Calculated properties

amorphous InGaZnO4 of low density (5.24 g/cm³), O atom (bonded to 2 In and 1 Zn; 3.59 Å from the defect) at an O vacancy holding one H (charge +1; as H on metal; the missing O was bonded to 2 Ga and 1 Zn; nearest metals Ga at 1.8 Å, Ga at 2.1 Å, Zn at 2.7 Å, In at 3.6 Å and In at 3.9 Å) by LAK on r2SCAN geometries (remark: such values missed their lab check; a learned potential made the glass) -> ¹⁷O C_Q 3.34 MHz
amorphous mixed oxide of indium, gallium and zinc in the atomic proportions 1:1:4, O atom (bonded to 1 In and 3 Zn; 3.12 Å from the defect) at an O vacancy holding one H (charge -1; as H on metal; the missing O was bonded to 1 Ga and 2 Zn; nearest metals Zn at 1.6 Å, Zn at 1.7 Å, Zn at 2.1 Å, Zn at 2.2 Å and Zn at 3.3 Å) by r²SCAN (remark: such values missed their lab check; a learned potential made the glass; it may ionize in a larger cell; metals trap two of the electrons, and in HSE06 such forms are almost never as stable as charge +1; includes a lasting rearrangement of the glass) -> ¹⁷O C_Q -2.58 MHz, η (EFG) 0.83
amorphous In-Ga oxide (In:Ga = 2:1), O atom (bonded to 3 In and 1 Ga; 3.16 Å from the defect) at an O vacancy (charge 0; the missing O was bonded to 2 In and 1 Ga; nearest metals In at 1.5 Å, In at 1.8 Å, Ga at 1.9 Å, Ga at 3.5 Å and In at 3.6 Å) by HSE06 on r2SCAN geometries (remark: such values missed their lab check; a learned potential made the glass) -> ¹⁷O C_Q 1.30 MHz
amorphous mixed oxide of indium, gallium and zinc in the atomic proportions 5:1:6, O atom (bonded to 4 In at 2.07 to 2.42 Å), quenched sample no. 3, free of defects by LAK on r2SCAN geometries (remark: such values missed their lab check; a learned potential made the glass) -> ¹⁷O C_Q 2.01 MHz
amorphous In-Ga-Zn oxide (In:Ga:Zn = 2:1:1), O atom (bonded to 2 In, 1 Ga and 1 Zn; 3.13 Å from the defect) at an O vacancy holding two H (charge 0; as two H on metals; the missing O was bonded to 1 In, 1 Ga and 1 Zn; nearest metals Zn at 1.5 Å, Ga at 2.0 Å, In at 2.2 Å, Ga at 2.8 Å and Zn at 3.7 Å) by HSE06 on r2SCAN geometries (remark: such values missed their lab check; a learned potential made the glass) -> ¹⁷O C_Q 2.55 MHz
amorphous In-Ga-Zn oxide (In:Ga:Zn = 4:2:3), O atom (bonded to 3 In and 1 Zn; 3.96 Å from the defect) at an O vacancy (charge +2; the missing O was bonded to 2 In, 1 Ga and 1 Zn; nearest metals Zn at 2.0 Å, In at 2.2 Å, Ga at 2.3 Å, In at 2.6 Å and Zn at 3.1 Å) by LAK on r2SCAN geometries (remark: such values missed their lab check; a learned potential made the glass) -> ¹⁷O C_Q -3.52 MHz
amorphous oxide of In and Ga in the atomic ratio 1:2, O atom (bonded to 3 In and 1 Ga; 3.44 Å from the defect) at an O vacancy (charge +2; the missing O was bonded to 2 In and 1 Ga; nearest metals Ga at 2.1 Å, In at 2.4 Å, In at 2.7 Å, Ga at 3.0 Å and Ga at 3.4 Å) by HSE06 on r2SCAN geometries (remark: such values missed their lab check; a learned potential made the glass) -> ¹⁷O C_Q 2.00 MHz
amorphous oxide of In and Zn in the atomic ratio 1:5, O atom (bonded to 3 In and 1 Zn at 2.14 to 2.26 Å), quenched sample no. 2, free of defects by HSE06 on r2SCAN geometries (remark: such values missed their lab check; a learned potential made the glass) -> ¹⁷O C_Q 3.45 MHz